{"formula": "UPd2Sn3", "sg": "P6/mmm", "xc": "PBEsol+D3(BJ)", "remark": "not the ground state", "magnetic moment [μB per atom]": 0.5}
{"formula": "Rb2VF4", "sg": "I4/mmm", "case": "spins up-up-down", "xc": "r2SCAN meta-GGA", "magnetic moment [μB per atom]": 0.1}